Simulation summary

With r2SCAN, we obtain for Si_i-Bi_Si in diamond cubic Si (net spin 0 μB at charge +3 and 1 μB at charge +2) (remark: one charge is never the lowest (negative U); the pair isn't bound at some charges; the carrier changes its orbital on the way; such barriers missed their lab check, and real ones can be far lower) a classical hole trapping barrier from configuration-coordinate potential energy curves, defect charge +2 before capture of 0.05 eV.